Calculated properties

trigonal ZrNiAgAl (space group P$\bar{3}$m1) was studied in GGA-PBEsol (remark: without LO-TO splitting), where its top optical phonon equals 326 cm⁻¹.
Within PET-MAD-S 1.6 (machine-learned potential), rhombohedral RbAuF$_{6}$ (space group R$\bar{3}$m) (remark: without LO-TO splitting) is found to have a top optical phonon of 615 cm⁻¹.
Within r2SCAN+D3(BJ), triclinic Sc$_{2}$AsPSe$_{8}$ (space group P1) (constrained to the Au$_{2}$AsPSe$_{8}$ lattice) (remark: without LO-TO splitting) is found to have a top optical phonon of 444 cm⁻¹.
monoclinic RbKAuP (space group P2$_{1}$/m) was studied in BEEF-vdW (remark: without LO-TO splitting), where its top optical phonon equals 280 cm⁻¹.
NiAs-type chromium(II) telluride was studied in MACE-MPA-0 (machine-learned potential) (remark: without LO-TO splitting), where its top optical phonon equals 191 cm⁻¹.
Ta3NbCo4Ge4 (space group P-43m) was studied in MACE-MPA-0+D3(BJ) (machine-learned potential) (remark: without LO-TO splitting), where its top optical phonon equals 258 cm⁻¹.
Within r²SCAN, R-diniobium pentoxide (-2% uniaxial deformation along [001]) (remark: without LO-TO splitting) is found to have a top optical phonon of 819 cm⁻¹. In experiments on unstrained Nb2O5 (N, C2/m), the highest zone-centre phonon is 995 cm⁻¹ (298 K).
Within HISS, cubic PtGaGe (space group F$\bar{4}$3m) (remark: without LO-TO splitting) is found to have a top optical phonon of 170 cm⁻¹.
Within r²SCAN, CuAl2-type Zr$_{2}$Ni (+1.5% uniaxial deformation along [110]) (remark: without LO-TO splitting) is found to have a top optical phonon of 208 cm⁻¹.
Within r2SCAN+D3(BJ), Ca2AsPS6 (space group R3) (+1% biaxial strain in the (0001) plane, other dimensions held) (remark: without LO-TO splitting) is found to have a top optical phonon of 568 cm⁻¹.
rhombohedral In$_{3}$NO$_{3}$ (space group R$\bar{3}$m) was studied in GGA-PBEsol (remark: without LO-TO splitting), where its top optical phonon equals 662 cm⁻¹.
tetragonal Ca$_{2}$CuAl$_{7}$ (space group P4mm) was studied in PET-OMAD-S (machine-learned potential) (remark: without LO-TO splitting), where its top optical phonon equals 383 cm⁻¹.